Calculated properties

Crystal; Space group; Functional; Remark; me* [mₑ]
In4P2AsSb; I-42m, tetragonal; r2SCAN+rVV10; -; 0.03
Cs3RbAuBr3; Amm2, orthorhombic; r2SCAN+D4; doubtful; 1.19
Li2SiSe3; Cc, monoclinic; r2SCAN+D3(BJ)-ATM; doubtful; 1.25
Cs3RbSe2; P-4m2, tetragonal; PBEsol+D3(BJ); -; 0.32
SrCaSn2S4; P2/m, monoclinic; vdW-DF2; -; 0.28
Ca4P2ClBr; P2/m, monoclinic; r²SCAN; doubtful; 0.48
RbCsSc2Se4; P-6m2, hexagonal; PBEsol+SOC; -; 0.61
BaSr5SPo3Te2; Cm, monoclinic; GAM; doubtful; 0.41
Al2SSe2; I41md; GGA-PBEsol; -; 0.38
Li2CdSiTe4; I-42m, tetragonal; DFT-LDA; doubtful; 0.21
Mg2Hg4Se3S3; P1; r²SCAN; -; 0.11
BaAgAsO4; Cmcm, orthorhombic; N12; -; 0.39